| crystal | case | method | remark | ¹⁷O NMR quadrupolar coupling parameter C_Q [MHz] |
|---|---|---|---|---|
| amorphous InGaZnO4 | O atom (bonded to 2 In and 1 Ga at 1.81 to 2.12 Å), defect-free, quenched sample 3 | LAK on r2SCAN geometries | such values missed their lab check; a learned potential made the glass | 4.98 |